First-principles data

Calculations on AlInGaPSb2 (C2221) with DFT-LDA yield a V/N of 27 Å³/atom.
With DFT (PBE), we obtain for neutral silicon on the gold site in LaAu2Si2 (I4/mmm) (pure-element reservoirs, 25-atom supercell) a formation energy E_f of 1.5 eV.
With DFT (PBE), we obtain for Au a lattice constant a of 4.155 Å, a crystal density of 18.23 g/cc, a mean distance to the closest neighbouring atom of 2.938 Å and an average distance d_avg from Au to the 12 nearest atoms of 2.938 Å. Experiment gives it a = 4.078 Å (fcc, 298 K) and a density of 19.3 g/cm³ (pure).
Calculations on CsCl-type TiOs with r2SCAN meta-GGA yield an average DOS within approximately ±0.4 eV of the Fermi level of 0.171 states/eV per atom.
Calculations on HfZrO4 (Pc) with DFT (PBE) yield a lattice constant a of 5.085 Å, a cell length b of 5.304 Å and a unit-cell edge length c of 5.114 Å.
Calculations on RuNiGeSi (Pmn21) with r2SCAN meta-GGA yield a V/N of 13 Å³/atom.
Calculations on Sn3STe2 (P-3m1) with DFT (PBEsol) yield a V/N of 28 Å³/atom.
Calculations on a (110)-oriented rutile SnO2 surface (6.8-Å-thick slab) with DFT-LDA yield a conduction band minimum below the vacuum level of 7.0 eV. As measured, SnO2 (P42/mnm) has an electron affinity of 4.8 eV.